DFT results

| Crystal | Symmetry | System | Theory | Remark | Result |
|---|---|---|---|---|---|
| ordered Cd0.5Zn0.5Te | P-4m2 | (1 1 2) surface plane, outermost layer Te, subsurface CdZn | r2SCAN+rVV10 | - | isotropic surface stress f (tensile positive) 0.4 N/m |
| GeSi7 | P-43m | (110) surface, ending in GeSi3 over 4 Si, from the bulk band edges | r2SCAN | - | ionization potential (IP) 5.2 eV |
| CoRh2Se4 | C2/m | (2 0 -1) surface plane, outermost layer Se, subsurface Rh, Se and Co | r2SCAN | - | E_vac − E_F 5.0 eV |
| CaNi4O8 | R-3m | (01-12) surface plane, outermost layer O, subsurface O and 2 Ni, from the bulk band edges | r2SCAN+U | - | ionization potential (IP) 6.6 eV |
| InAsS3 | Cmc21 | self-trapped electron polaron | r2SCAN+rVV10 | no self-trapped carrier was found | self-trapping energy 0.00 eV |
| NaDySe2 | R-3m | substitutional Mg on the Dy site | r2SCAN+rVV10 with HSE06 band edges | further charges may be stable; 4f levels left out | (0/1-) acceptor level above the valence band 0.30 eV; (0/1-) acceptor level below the conduction band 2.31 eV |
| Gd2V2O7 | Fd-3m | - | r2SCAN+U | - | energy above hull (E_hull) 61 meV/atom; mass per unit volume 6.84 g cm⁻³ |
| α-Si3N4 | P31c | Zn interstitial defect, in the growth regime where the defect forms most readily | r2SCAN with HSE06 band edges | further charges may be stable | charge-state +2 formation energy (E_F at the VB maximum) -2.27 eV; charge-state +1 formation energy (E_F at the VB maximum) 0.45 eV; charge-state 0 formation energy (E_F at the VB maximum) 3.92 eV; charge-state -1 formation energy (E_F at the VB maximum) 9.51 eV; charge-state -2 formation energy (E_F at the VB maximum) 14.95 eV; charge-state -3 formation energy (E_F at the VB maximum) 21.31 eV |
| diamond cubic Si | Fd-3m | C on Si's site next to interstitial Li | HSE06 | - | complex binding energy (positive if bound) for Fermi level at the valence band maximum -0.19 eV; complex binding energy (positive if bound) for Fermi level in the middle of the gap -0.19 eV; complex binding energy (positive if bound) for Fermi level at the conduction band minimum -0.19 eV; complex binding energy (positive if bound) for neutral pair from neutral constituents -0.19 eV |
| A-type La2O3 | - | substitutional F on the O site adjacent to a La vacancy | PBE0 | the host may rearrange around F_O–v_La(0); F_O–v_La can rearrange into a lower defect; the host may rearrange around v_La(-1) | complex binding energy (positive if bound) for F_O^• + V_La′ ⇌ (F_O–V_La)^× 0.42 eV |
| monoclinic HfO2 | P21/c | substitutional C on the O site adjacent to substitutional C on the O site | r2SCAN | a level of C_O–C_O may be missing | complex binding energy (positive if bound) for C_O^• + C_O^• ⇌ (C_O–C_O)^•• 6.25 eV; complex binding energy (positive if bound) for C_O^× + C_O^• ⇌ (C_O–C_O)^• 5.80 eV; complex binding energy (positive if bound) for C_O′ + C_O^• ⇌ (C_O–C_O)^× 4.79 eV; complex binding energy (positive if bound) for C_O′′ + C_O^• ⇌ (C_O–C_O)′ 3.75 eV; complex binding energy (positive if bound) for C_O′ + C_O′ ⇌ (C_O–C_O)′′ 2.28 eV; complex binding energy (positive if bound) for C_O′′ + C_O′′ ⇌ (C_O–C_O)′′′′ -1.06 eV |
| alpha-quartz SiO2 | - | substitutional C on the O site adjacent to substitutional Hf on the Si site | HSE06 | - | complex binding energy (positive if bound) for C_O^× + Hf_Si^× ⇌ (C_O–Hf_Si)^× -0.50 eV |